First-principles data

[a learned potential (on structures that it relaxed and DFT didn't)] GaAgSiSe4 (I-4), ion: Ag, by: vacancy, directions: 1: MLIP energy barrier for silver migration via the vacancy mechanism = 0.48 eV
[a learned potential (on structures that it relaxed and DFT didn't)] B1 silver monochloride, ion: Ag, by: vacancy, directions: 1: MLIP energy barrier for silver migration via the vacancy mechanism = 0.25 eV